Simulation summary

amorphous In-Ga-Zn oxide (In:Ga:Zn = 5:1:3), In atom (bonded to 6 O at 2.16 to 2.37 Å), defect-free, quenched sample 1 | LAK on r2SCAN geometries (remark: such values missed their lab check, which had only other elements; a learned potential made the glass) | quadrupole coupling C_Q of ¹¹⁵In -148 MHz
gaseous Y2(C2H12B2N)6 (C2H12B2N has SMILES [BH3-][N+]([BH3-])(C)C), from the crystal with space group Pna21, 4 formula units per primitive cell | rev-vdW-DF2 | dipole moment 0.00 D | mean Y-B bond length 2.725 Å
low-density non-crystalline InGaZnO4 (mass density 5.53 g/cm³), O atom (neighbours Ga at 1.89 Å (which has 4 O), Zn at 1.95 Å (4 O), In at 2.18 Å (5 O), Zn at 2.21 Å (4 O); 2.48 Å from the defect) at an O vacancy holding one H (charge +1; as H on metal; the missing O was bonded to 1 Ga and 2 Zn; nearest metals Zn at 2.1 Å, Ga at 2.2 Å, Zn at 2.5 Å, Zn at 3.3 Å and Ga at 3.8 Å) | HSE06 ΔSCF on r2SCAN geometries (remark: not checked against measurements; a learned potential made the glass; includes a lasting rearrangement of the glass; without the cell's charged background, about 0.2 eV higher per unit of positive charge) | core-level O 1s binding-energy shift (relative to its element's mean in the defect-free film) 0.67 eV
GaEt3 adsorbed on dried amorphous SiO2, with strained, exposed Si and 1.4 free OH per nm², coverage 0.69 per nm², reacted: split into GaC4H10 (on O) and C2H5 (on Si), 1 Ga-C bond opened | r2SCAN+rVV10 (remark: this method missed its lab check; one small patch, and a learned potential made the glass; the surface is metastable, as it has a lower form; other products may be lower) | reactive adsorption energy from the gas (negative if exothermic) -3.44 eV
Sc-doped wurtzite GaN with Sc on 25% of cation sites, (0001) film, biaxial strain ε = -2%, one Ga36Sc12N48 quasirandom cell, lowest-lying unconstrained +P to −P path found, 48 f.u. | DFT (r2SCAN) (remark: not checked against measurements) | switching barrier 96.8 meV per formula unit
interstitial F in amorphous In-Zn oxide (In:Zn = 1:1), at a site where it rests at charge -1 as a fluoride ion, with F bonded to Zn at 2.15 Å, In at 2.17 Å, Zn at 2.29 Å, Zn at 2.42 Å, Fermi level at the conduction band minimum, against ½F2 | DFT (r2SCAN) (remark: a learned potential made the glass; not checked against measurements; one site in one model) | formation energy (charge -1) -2.79 eV
amorphous Ta2O5 surface with an OH density of 4.7 nm⁻², reaction O-H* + HfCp2Me2 → O-Hf(C5H5)2Me* + CH4 (HfCp2Me2 = bis(cyclopentadienyl)dimethylhafnium), 1.27 nm² slab cell, gas phase at 10 Pa | transition-state theory on ωB97M-V//r2SCAN+rVV10 (remark: r2SCAN+rVV10 missed its lab check on sticking probabilities; one patch of a glass that a learned potential made; the saddle covers only part of the step; the slab has a lower form) | log10 of the net rate per site in s⁻¹, ignoring competing reactions (150 °C) 4.1 | log10 of the net rate per site in s⁻¹, ignoring competing reactions (250 °C) 4.1 | log10 of the net rate per site in s⁻¹, ignoring competing reactions (350 °C) 4.0 | log10 of the net rate per site in s⁻¹, ignoring competing reactions (450 °C) 3.7
gas-phase dissociative ionization e⁻ + Ru(CNMe) → Ru⁺ + CNMe + 2 e⁻, CNMe: methyl isocyanide | PBE0-D3(BJ)//ωB97X-D3(BJ) (remark: not checked against measurements; an atom's spin-orbit lowering may be too small) | thermochemical threshold energy at 0 K 9.25 eV
hydroxylated m-HfO2(-111) slab with 2.3 singly coordinated and 2.3 bridge-bonded OH groups per nm² of surface, N atom (in C6H18HfN3; bonded to 2 C and Hf, and to Hf of the surface; one of 2 alike) of reacted Hf(NMe2)4 (split into C6H18HfN3 (on Hf and O) and C2H7N (with H from the slab, with no bond to the surface)), 0.76 nm⁻² coverage | r2SCAN ΔSCF on r2SCAN+rVV10 geometries (remark: not checked against measurements; other products may be lower) | core-level N 1s binding-energy shift (relative to N bonded to 2 C and Hf in gaseous Hf(NMe2)4) 0.10 eV | initial-state part of the N 1s shift (relative to N bonded to 2 C and Hf in gaseous Hf(NMe2)4) 1.18 eV | final-state (screening) part of the N 1s shift (relative to N bonded to 2 C and Hf in gaseous Hf(NMe2)4) -1.08 eV
the gas-phase oxidative addition Mo(CO)5 + CH3OH → MoH(CH3O)(CO)5 | r2SCAN-D4//ωB97X-D3(BJ) (remark: the same calculation in ωB97M-V missed its lab check on activation energies) | activation enthalpy at 298 K (from separated reactants, singlet path) 84.8 kJ/mol
B1 MgO, phosphorus incorporated on the oxygen sublattice (P_O), charge state q = 0, spin S = 1/2, defect density 1×10²⁰ cm⁻³ | HSE06 (partly with r2SCAN force constants) + T-matrix and Boltzmann transport (remark: the same calculation in r2SCAN missed its lab check; leaves out scattering by the defect's spin or reorientation; the change in the bonds probably reaches beyond the atoms calculated) | lattice thermal conductivity at 300 K (free paths limited by boundaries to 20 nm) 14.4 W/(m K) | lattice thermal conductivity at 300 K (free paths limited by boundaries to 100 nm) 21.0 W/(m K) | lattice thermal conductivity at 300 K (free paths limited by boundaries to 1000 nm) 27.5 W/(m K)
amorphous In-Ga-Zn oxide (In:Ga:Zn = 1:1:4), interstitial H (charge 0; as H on metal; nearest metals Zn at 1.7 Å, Zn at 1.7 Å, Zn at 3.3 Å, Ga at 3.4 Å and In at 3.5 Å) | LAK on r2SCAN geometries (remark: not checked against measurements; a learned potential made the glass; the structure isn't a minimum in HSE06; this form is never the stable one in HSE06) | standard deviation of the whole ESR pattern from In, Ga and H hyperfine splittings 11.4 mT | standard deviation of the whole ESR pattern from In, Ga and H hyperfine splittings (without the nucleus that adds most) 8.7 mT | participation ratio of the spin (as a share of a cell of about 160 atoms) 0.084
clean TiN(100), reaction MoCp2H2 → MoH2(C5H5)* + C5H5* (MoCp2H2 = bis(cyclopentadienyl)dihydridomolybdenum), 1.16 nm² slab cell, gas phase at 10 Pa | transition-state theory on optB88-vdW//r2SCAN+rVV10 (remark: r2SCAN+rVV10 missed its lab check on sticking probabilities; a higher saddle may lie on the way; crowded by its periodic images; the adsorbed molecule has a nearly broken bond) | Arrhenius activation energy of the reaction from the adsorbed state (250 °C) 0.09 eV | log10 of the rate constant of the reaction from the adsorbed state in s⁻¹ (250 °C) 12.3 | log10 of the forward rate per site in s⁻¹, ignoring the reverse reaction (250 °C) 4.2
cubic AsGa in F-43m, #216, pure shear stress on the (110) plane in the [1-10] direction | DFT (r2SCAN) | distance between the Ga-As neighbours that the load stretches most (at 17.5% shear strain) 2.470 Å | distance between the Ga-As neighbours that the load stretches most (at 21% shear strain) 2.476 Å | distance between the Ga-As neighbours that the load stretches most (at 24.5% shear strain) 2.483 Å | distance between the Ga-As neighbours that the load stretches most (at 28% shear strain) 2.489 Å | distance between the Ga-As neighbours that the load stretches most (at 31.5% shear strain) 2.495 Å | distance between the Ga-As neighbours that the load stretches most (at 35% shear strain) 2.502 Å
beta-N4Si3, germanium incorporated on the nitrogen sublattice (Ge_N), N site with Si coordination number 3 and average bond distance 1.73 Å, supercell moment 1 μB for charge +2, 0 μB for charge +1 | HISS (remark: one charge is never the lowest (negative U); such barriers missed their lab check, and real ones can be far lower) | classical capture barrier from the configuration-coordinate curves (hole capture at charge +1) 0.02 eV | Marcus capture barrier (hole capture at charge +1) 0.02 eV
oxygen vacancy (V_O) in amorphous indium gallium zinc oxide with In:Ga:Zn = 1:2:1, Δμ = 0 relative to ½O2, EF = CBM, sample 8 with 171 atoms | HSE06 (relaxed in HSE06) (remark: a learned potential made the glass; not checked against measurements; the highest saddle's energy is only estimated; corrected for the glass's own relaxation) | lowest formation energy plus long-range migration barrier (charge +2) 4.07 eV
(10-14)-oriented CoCl2 surface, reaction Co* + Cl* + HNMe2(g) → Co(NMe2)* + HCl(g) at a top Co atom (originally bonded to 5 Cl), A = 1.49 nm² per surface cell | HSE06-D3(BJ)//r2SCAN+rVV10 (remark: not checked against measurements) | reaction energy of the ligand's uptake 0.75 eV
the reaction CH2CHCH2* → CH2CHCH* + H* on Ru(0001) | rev-vdW-DF2 (remark: not checked against measurements) | reaction energy (each species adsorbed separately) -0.32 eV
TiHCl3 on Al-terminated gamma-TiAl(110) | RPBE//rev-vdW-DF2 (remark: the same calculation in rev-vdW-DF2 missed its lab check) | formation energy (against Ti(s), HCl(g) and H2(g)) -4.97 eV
gas-phase dissociation ZnMe → Zn + CH3 | PBE0-D3(BJ)//ωB97X-D3(BJ) (remark: not checked against measurements) | bond dissociation energy at 0 K 0.70 eV
tetragonal NTi2 in P42/mnm, #136, V_Ti–O complex, O adjacent to 5 Ti and 2 N | RPBE on rescaled r2SCAN geometries (remark: not checked against measurements) | binding energy of interstitial O to the vacancy (positive if they attract, without zero-point energy) 0.45 eV | binding energy of interstitial O to the vacancy (positive if they attract, with zero-point energy from r2SCAN) 0.45 eV
SiF2I on the Si-terminated (021) facet of TiSi2 in the C49 structure (axis convention a < c < b) | rev-vdW-DF2 (remark: a pose with a barely broken bond is lower; some starts fell apart, so it may be short-lived) | net Bader charge on the adsorbate -0.27 e | work function change on adsorption (one adsorbate per 1.36 nm²) 0.13 eV | highest harmonic wavenumber of the adsorbate 876 cm-1
Si(nPr)Cl3 adsorbed on bare Mo(110), intact molecule, surface coverage 0.89 nm^-2 | vdW-DF2 (remark: the same calculation in r2SCAN+rVV10 missed its lab check; at best metastable, as a reacted form is lower in r2SCAN+rVV10) | adsorption energy (negative if bound) -0.57 eV
sulfur atom replacing aluminum at the Σ3 [1-10](111) symmetric tilt grain boundary in NiAl of CsCl type, replacing Al at the most open boundary site, coverage of one solute atom per 0.57 nm² | DFT (r2SCAN) (remark: not checked against measurements) | segregation energy from a substitutional site in bulk NiAl (negative if bound) -0.61 eV
the reaction Rh(CH2CHCH2)2* → Rh(CH2CHCH2)(CH2CHCH)* + H* on Si-terminated MnP-type RhSi(011) (axes b < a < c) | optB88-vdW//rev-vdW-DF2 (remark: this method puts whole depositions too far uphill) | reaction energy (each species adsorbed separately) -0.11 eV
zinc-blende InSb in F-43m, C on In's site | DD-RSH-CAM (remark: an unsure finite-size correction; spin-orbit coupling matters here, and is left out; a less sure level; a lower state may be missing; this method missed its lab check) | transition level above valence band (+1/0) 0.35 eV | transition level below conduction band (+1/0) 0.08 eV
single Rh atom inserted into an amorphous SiN:H network with 20 at.% H, net charge -1, Fermi energy at midgap, cell average over ground-state sites | HSE06 on r2SCAN geometries (remark: not checked against measurements; the glass is a bond-switching model; the glass settled further in some cells) | solution energy (against a free Rh atom) -3.23 eV
a 6-atom Ir cluster on Si(111), with one CH3 on each top Si atom, unreacted with the surface | r2SCAN+rVV10 (remark: this method missed its lab check; may include a change of the surface itself; a larger cell may hold a lower, longer shape; rests on an intact structure that is metastable against reacting with the surface; the flat form isn't level) | energy of the heaped or upright form less the flat-lying form -0.90 eV
O-vacancy defect in an a-In-Ga-O film composition of In:Ga = 1:2 (atomic), average over 12 sites with 1 In + 2 Ga around the O site, EF at the CBM, relative to ½O2 | hybrid DFT (HSE06) (remark: a learned potential made the glass; not checked against measurements) | formation energy (charge +2) 3.57 eV
sinoite (N2OSi2), rhodium incorporated on the silicon sublattice (Rh_Si) | DD-RSH-CAM | distance from the Rh atom to its nearest neighbour, O (charge -1) 1.94 Å | displacement of the Rh atom from the lattice site (charge -1) 0.38 Å | distance from the Rh atom to its nearest neighbour, O (charge -2) 1.98 Å | displacement of the Rh atom from the lattice site (charge -2) 0.27 Å | distance from the Rh atom to its nearest neighbour, N (charge -3) 2.04 Å | displacement of the Rh atom from the lattice site (charge -3) 0.70 Å
CH2OH/ε-TaN(10-11) (N-terminated surface) | rev-vdW-DF2 | shortest bond from adsorbate C to surface Ta 2.34 Å | shortest bond from adsorbate O to surface Ta 2.15 Å | C-H bond length within the adsorbate 1.09 Å | C-O bond length within the adsorbate 1.49 Å | O-H bond length within the adsorbate 0.98 Å
Σ39 (111) twist grain boundary in fcc Rh | RPBE (remark: not checked against measurements) | work of separation 3.06 J/m²